DFT results

At the PBEsol level, orthorhombic ordered AlP₀.₂₅As₀.₇₅ (space group Pmm2, no. 25) (+2.25% biaxial strain in the (001) plane) shows a hole eff. mass (directional harmonic avg.) of 0.242 m_e, an energy relative to the unstrained structure of 7.438 meV/atom and a half-trace of the in-plane stress tensor (compression negative) of 2.335 GPa.
According to rVV10, trigonal PbGeSe₃ (space group P3m1, no. 156) (-1.5% biaxial strain in the (0001) plane) has a mean atomic volume of 25.9 Å^3/atom.
According to LDA, cubic Cs₂AgYCl₆ (space group Fm3̄m, no. 225) (-1% biaxial strain in the (001) plane) has an energy relative to the unstrained structure of 1.207 meV/atom and a half-trace of the in-plane stress tensor (compression negative) of -0.711 GPa.
According to PET-OMat-S+D3(BJ) (machine-learned potential), Sn4S5Se3 (space group P3m1) (+3% biaxial strain in the (0001) plane) has a mean atomic volume of 24.4 Å^3/atom.
At the MEAM (force field) level, tetragonal FeCo₄ (space group I4/mmm, no. 139) (-2% uniaxial strain along [100]) shows a mean atomic volume of 11.2 Å^3/atom.
At the SevenNet-0 (machine-learned potential) level, orthorhombic Al₃PAs₂ (space group Imm2, no. 44) shows a VRH shear modulus G of 37.02 GPa, a Hill-averaged Young's modulus of 96.12 GPa, a ν (Hill average) of 0.298, an empirically predicted hardness HV of 5.590 GPa, a speed of sound (longitudinal, polycrystalline) of 6.332 km/s and a speed of sound (shear waves, polycrystal) of 3.396 km/s.
According to Stillinger-Weber (force field), rhombohedral ZnHgSeTe (space group R3m, no. 160) (-3% biaxial strain in the (10-10) plane) has an energy relative to the unstrained structure of 13.61 meV/atom and a half-trace of the in-plane stress tensor (compression negative) of -2.716 GPa.
According to PBE, rhombohedral PtNi₄ (space group R3̄m, no. 166) (-2% biaxial strain in the (0001) plane) has a mean atomic volume of 11.8 Å^3/atom.
According to HSE06@PBE, Ga5AlN6 (space group R3) (+0.8% uniaxial strain along [0001]) has a calculated band gap of 3.25 eV.
At the mBJ level, orthorhombic B₃N₂P (space group Imm2, no. 44) (remark: doubtful) shows a hole eff. mass (directional harmonic avg.) of 0.425 m_e.
At the MACE-MPA-0 (machine-learned potential) level, trigonal Cu₂InScO₄ (space group P3̄m1, no. 164) shows a second-order elastic constant C44 of 15.24 GPa, a ν (Hill average) of 0.366, a speed of sound (longitudinal, polycrystalline) of 5.684 km/s, a speed of sound (shear waves, polycrystal) of 2.611 km/s and an elastic-constant Debye temperature TD of 365.8 K.
At the SevenNet-0 (machine-learned potential) level, tetragonal ordered Hf₀.₅Ti₀.₅O₂ (space group I4₁md, no. 109) (+1.5% biaxial strain in the (001) plane) shows an energy relative to the unstrained structure of 4.875 meV/atom and a half-trace of the in-plane stress tensor (compression negative) of 4.327 GPa.